Simulation summary

r²SCAN+D3(BJ) predicts that Ti at the Zr position (TiZr) in ZrTe3 (space group P21/m) (1 out of 8) has an energy of substitution of 1.11 eV.

r²SCAN gives the (001) surface of RhSn4 (space group I41/acd) (17.4 Å film) a γ_surf of 0.55 J m⁻².

r²SCAN+SOC predicts that the Zr2PtGe2 (100) surface (space group P4/mbm) (film thickness 13.1 Å) has a WF of 3.53 eV.

AM05 predicts that a neutral Bi interstitial (Bi_{i}) in Ru2BiO6 (space group P-31m) (27-atom supercell) has a D(E) averaged from about 0.4 eV below to about 0.4 eV above E_F of 0.669 states/eV per atom.

MACE-MPA-0 (machine-learned potential) predicts that the VW4Si3 (101) surface (space group I4/mcm) (film thickness 10.7 Å) has a γ_surf of 2.30 J m⁻².

r²SCAN+SOC gives La3TlC (space group Pm-3m) a D(E) averaged from about 0.4 eV below to about 0.4 eV above E_F of 0.642 states/eV per atom.

r²SCAN-L predicts that La2Ir5Ni5 (space group Pmmm) (remark: doubtful: it includes the strain energy of another functional's geometry) has an E_f of -0.45 eV per atom.

r²SCAN gives the Ni3GeSe4 (100) surface (space group I-42m) (film thickness 13.4 Å) a γ_surf of 0.65 J m⁻².